## Si vacancy with added 4 H near the interface of SiO2 on the polar faces of 4H-SiC, 0.7 Å into the 4H-SiC from interface 1, the Si face, (0001), of 4H-SiC against SiO2
HISS results
remark: one site in one model; a metastable level in HSE06; the defect moves or rebonds away from this site; includes a wider rearrangement of the stack; its depth differs with its charge; the same calculation in HSE06 missed its lab check
Fermi level above the 4H-SiC VBM at which charge states +4 and +3 have equal formation energy: 0.13 eV